Computed values

We ran DFT-PBEsol on IrRu₂Ti₃ in P4/mmm, no. 123 and found that its DOS within ~0.4 eV of EF is 0.768 states/eV per atom.
When C₄HfSiZr₂ in P3m1, no. 156 (at 10 GPa) is calculated with DFT (r2SCAN), the V/N is 14.0 Å³/atom.
We ran HSEsol on CrRbSe₂ in R3̄m, no. 166 (spins parallel) and found that its computed bandgap energy is 1.66 eV.
We ran DFT (r2SCAN) on CoIrMoRh in Pmmm, no. 47 and found that its polycrystalline shear wave velocity is 3.451 km/s and its Debye characteristic temperature from elastic data is 482.3 K.